First-principles data

* melilite-type Eu2MgO7Si2, La-on-Eu substitution (La_Eu), 1/8 substitution: DFT (r2SCAN) substitution energy E_sub 1.16 eV
* Y2Ni4GeSb3 in P-4m2, Bi substituting for Sb (4-fold site), 1 in 12: r²SCAN+SOC average DOS within approximately ±0.4 eV of the Fermi level 0.468 states/eV per atom
* Nb5Ta6 in C2/m, (100) facet, 11.7 Å thick film: DFT (PBEsol) computed bandgap energy 0.00 eV
* Al2CoHf in Cmcm, (001) facet, 16.5 Å thick film: mBEEF WF 4.15 eV
* SrFe2OSe2 in Pmmn: r²SCAN+rVV10 (remark: not the ground state) computed occupied-unoccupied gap 0.000 eV
* RbWCl6 in R-3m: DFT (PBEsol) (remark: doubtful: the cells may be in different spin or electronic states, so their differences needn't come from the stated change) average DOS within approximately ±0.4 eV of the Fermi level 0.870 states/eV per atom
* In2Te in C2/m: MACE-MPA-0 (machine-learned potential) V/N 32.0 Å^3/atom
* Y5GaAl4 in P4/mmm, (110) surface, 10.1 Å film: hybrid DFT (HSE06) average DOS within approximately ±0.2 eV of the Fermi level 0.430 states/eV per atom
* barium titanium selenide in P3m1, (11-20) facet, 4.5 Å thick film: DFT (PBEsol) IP 5.04 eV
* Ag3Al in P-6m2, (11-20) facet, 8.7 Å thick film: AM05 (remark: doubtful: it includes the strain energy of another functional's geometry) surface energy 1.32 J m⁻²
* O3ScV in R-3, (10-11) facet, 8.5 Å thick film: hybrid DFT (HSE06) conduction band minimum below the vacuum level 1.91 eV
* A15 trichromium silicide, Ir-on-Cr substitution (Ir_Cr), 1/24 substitution: r²SCAN-L average DOS within approximately ±0.4 eV of the Fermi level 0.762 states/eV per atom